Simulation summary

formula	space group	case	theory	remark	E$_{vac}$ − E$_{F}$ [eV]
Sc5CoAg4	P4/mmm	(110) surface, 9.2 Å film	GGA-PBEsol	-	3.59
AuMg$_{2}$Ba	-	(001) slab, thickness ≈ 13 Å, indices referred to the ordered cell, Li substituted for the outermost Mg	SG4	-	2.70
CBiO3	-	neutral C vacancy in a sheet, 40-atom cell	r²SCAN	doubtful	5.06
IrY$_{2}$Ge	-	(010) slab, thickness ≈ 8 Å, indices referred to the ordered cell, Co substituted for the outermost Ir	r²SCAN	-	3.42
Nb$_{3}$Ti$_{3}$Zr	-	(001) slab, thickness ≈ 15 Å, indices referred to the ordered cell, Hf substituted for the outermost Zr	GGA-PBEsol	-	3.50
SnCuRhTi	F$\bar{4}$3m, No. 216	(110) surface, 8.8 Å thick	HISS+SOC	doubtful	4.50
Al$_{6}$Ni$_{5}$Pt	Cmmm, No. 65	(010) surface, 12.3 Å thick	HISS	-	4.96
Co$_{2}$CaSi$_{2}$	I4/mmm, No. 139	(100) surface, 9.6 Å thick	HSEsol	-	4.11
GaScMg	P$\bar{6}$2m, No. 189	(10$\bar{1}$0) surface, 6.0 Å thick	LDA	-	3.31
Al$_{3}$Co$_{2}$Ru	P4/mmm, No. 123	(110) surface, 8.2 Å thick	HSE	doubtful: the cells may be in different spin or electronic states, so their differences needn't come from the stated change	4.67
Cu$_{2}$Mg$_{2}$Ca	-	(010) slab, thickness ≈ 9 Å, indices referred to the ordered cell, Hg substituted for the outermost Mg	HSE	-	3.28
Cr$_{2}$Te$_{2}$BrI	Pmm2, No. 25	atomically thin sheet, 2L	LDA	doubtful	5.80
AgSr$_{2}$	-	(101) slab, t ≈ 10 Å, outermost Sr atoms replaced with La	r²SCAN	-	2.72
CuPt$_{3}$Mn	Cmcm, No. 63	(110) surface, 7.6 Å thick	AM05	not the ground state	4.79
Ag$_{3}$Au$_{4}$La$_{2}$	Fmmm, No. 69	(001) surface, 14.5 Å thick	GGA-PBEsol	-	3.94
Cu$_{5}$Mg	-	(110) slab, ~10 Å slab cut parallel to {311} of the cubic parent structure, with Ag occupying the outermost Cu sites	SOGGA	-	4.30
chromium dibromide	P4$_{2}$/mnm, No. 136	(001) surface, 5.6 Å thick	vdW-DF-cx	-	5.36
SbNbSe$_{4}$	C2/m, No. 12	atomically thin sheet, 2L	GGA-PBEsol	-	5.33
CuNi$_{4}$Se$_{8}$	F$\bar{4}$3m, No. 216	(001) surface, 4.9 Å thick	HSE	-	5.67
PdPt$_{4}$Fe	P4/mmm, No. 123	(110) surface, 7.7 Å thick	LDA	-	5.66
GaZn$_{2}$Ag	P4/mmm, No. 123	(110) surface, 4.8 Å thick	HSE	doubtful	4.38
NiIrCr	-	(010) slab, thickness ≈ 8 Å, indices referred to the ordered cell, V substituted for the outermost Cr	HSE	-	5.10
Zr$_{8}$N$_{2}$O$_{3}$	C2/m, No. 12	(110) surface, 11.0 Å thick	r²SCAN	-	3.13
AlInSc	-	(11$\bar{2}$0) slab, t ≈ 14 Å, outermost Al atoms replaced with Cd	LDA	-	4.57